Task: estimate the PBEsol result for Cu2InAlSe4 [I-4] (remark: without LO-TO splitting).
Answer: top optical phonon 338 cm⁻¹

Task: estimate the PBEsol result for Ru8Ga [I4/mmm, #139] (at the lattice parameters of Cu8Ga) (remark: without LO-TO splitting).
Answer: top optical phonon 342 cm⁻¹

Q: What does HSE06 give for La2RhGe [Amm2, #38] (remark: without LO-TO splitting)?
A: The top optical phonon is 174 cm⁻¹.

Task: estimate the r²SCAN result for AgZnSH [R-3m, #166] (remark: without LO-TO splitting).
Answer: top optical phonon 1494 cm⁻¹

Q: What does PBEsol give for La3Cu [P4/mmm] (remark: without LO-TO splitting)?
A: The top optical phonon is 112 cm⁻¹.

Task: estimate the PBEsol result for Ga4AlN4As [I-4m2, #119] (remark: without LO-TO splitting).
Answer: top optical phonon 654 cm⁻¹

Q: What does PET-OMat-S (machine-learned potential) give for CuAl2-type iron digermanide ([001] axis strained by -2.4%, remaining dimensions unchanged) (remark: without LO-TO splitting)?
A: The top optical phonon is 314 cm⁻¹.

Q: What does rVV10 give for TiTe3 (titanium tritelluride) [P2_1/m, #11] (remark: without LO-TO splitting)?
A: The top optical phonon is 237 cm⁻¹.

Q: What does PBEsol give for BiTlF6 [R-3] (-1.2% biaxial strain in the (10-10) plane) (remark: without LO-TO splitting)?
A: The top optical phonon is 504 cm⁻¹.

Task: estimate the PBEsol result for Pd2AuCu [P4/mmm, #123] (remark: without LO-TO splitting).
Answer: top optical phonon 220 cm⁻¹

Task: estimate the HSE06 result for CsCo2P2 [I4/mmm, #139] ([001] axis strained by +1.6%, remaining dimensions unchanged) (remark: without LO-TO splitting).
Answer: top optical phonon 412 cm⁻¹

Task: estimate the r²SCAN result for Ta2Ti2GeSi [P4mm, #99] (remark: without LO-TO splitting).
Answer: top optical phonon 420 cm⁻¹

Task: estimate the HSE06 result for B2 NiMn [Pm-3m] (+1.5% uniaxial strain along [001]) (remark: without LO-TO splitting).
Answer: top optical phonon 254 cm⁻¹

Task: estimate the r²SCAN result for PtSe [P42/mmc] (remark: without LO-TO splitting).
Answer: top optical phonon 286 cm⁻¹

Task: estimate the HSE06 result for TiAuAl [P-6m2] (remark: without LO-TO splitting).
Answer: top optical phonon 333 cm⁻¹

Task: estimate the r²SCAN result for In2GaAlAs4 [R3m, #160] (remark: without LO-TO splitting).
Answer: top optical phonon 364 cm⁻¹